r2SCAN run on tetragonal Ca2Pd5SnGe2 (P4/mbm, #127) finished: interband ε2 (0.5 eV) = 81, interband ε2 (0.75 eV) = 61, interband ε2 (1 eV) = 34, interband ε2 (1.25 eV) = 25, interband ε2 (1.5 eV) = 16, interband ε2 (2 eV) = 12
r2SCAN+rVV10 run on K4AgBr5 (I4) finished: distance to the next valence band = 0.02 eV
r2SCAN + spin-orbit coupling run on monoclinic Ag2ZrS3 (C2/m, #12) finished: valence spin splitting = 0.00 meV, valence spin splitting coefficient α = 0.00 eV Å, conduction spin splitting = 0.00 meV, conduction spin splitting coefficient α = 0.00 eV Å
r2SCAN+U shifted to the HSE06 gap run on trigonal Ba3GdFe2O9 (P3m1, #156) finished: refractive index at 589 nm (across c) = 2.41, refractive index at 589 nm (along c) = 2.66